Sr2SbSnP (space group P21/m) was studied in DFT-HSE06, where its formation energy equals -0.87 eV/atom.
The (11-20) surface of InAlPSb (space group R3m) (4.2 Å film) was studied in HSEsol+SOC, where its theoretical smallest direct gap equals 2.201 eV.
Cs3Rb2CuSb2 (space group R-3m) was studied in DFT-PBEsol, where its bulk modulus equals 15 GPa.
ScFeAl$_{5}$ (space group P4/mmm) was studied in PBEsol+DMFT, where its largest lasting moment of a d shell in the paramagnet equals 0.259 μB and its largest instantaneous moment of a d shell equals 1.655 μB.